At the DFT-PBEsol level, FrYS$_2$ (P6$_3$/mmc, No. 194) shows a mean electron effective mass of 0.46 m_e. According to DFT (LDA), BeCd$_3$ZnTe$_5$ (R3m, No. 160) has a mean electron effective mass of 0.07 m_e. At the MGGAC level, ordered In$_{0.2}$Ga$_{0.4}$Al$_{0.4}$As (Imm2, No. 44) (remark: doubtful) shows a mean electron effective mass of 0.27 m_e. According to DFT-PBEsol, Sr$_6$ZrSe$_8$ (Fm-3m, No. 225) has a mean electron effective mass of 0.64 m_e. According to PBEsol+D3(BJ), MgP$_4$O$_8$ (P-1, No. 2) (remark: doubtful) has a mean electron effective mass of 7.10 m_e. According to HISS, Ba4CuAuO4Cl2 (C2/m) has a mean electron effective mass of 0.78 m_e. At the DFT-r2SCAN level, Sn$_2$AlNbO$_6$ (Pmm2, No. 25) (remark: doubtful) shows a mean electron effective mass of 0.99 m_e. According to DFT-r2SCAN, Sc3In3AlGaN8 (P2/m) has a mean electron effective mass of 0.27 m_e. At the DFT-PBEsol level, LiSrP (P4/nmm, No. 129) shows a mean electron effective mass of 0.20 m_e. At the DFT-PBEsol level, RbKNaRhH$_6$ (P3m1, No. 156) shows a mean electron effective mass of 0.87 m_e. At the mBEEF level, half-Heusler HfRhAs shows a mean electron effective mass of 0.18 m_e. At the DFT-r2SCAN level, Gd$_3$Na$_2$InS$_6$ (C2/m, No. 12) (remark: doubtful) shows a mean electron effective mass of 0.60 m_e. According to r2SCAN+D3(BJ)-ATM, Rb3K2I5 (Immm) has a mean electron effective mass of 0.35 m_e. According to mBEEF, KCaSb (P6$_3$/mmc, No. 194) has a mean electron effective mass of 0.47 m_e. According to TASK, ordered Y$_2$Se$_{0.5}$S$_{1.5}$Te (C2, No. 5) (remark: doubtful) has a mean electron effective mass of 0.48 m_e. At the r2SCAN+rVV10 level, Mg$_2$MnI$_6$ (C2/m, No. 12) (remark: doubtful) shows a mean electron effective mass of 1.32 m_e.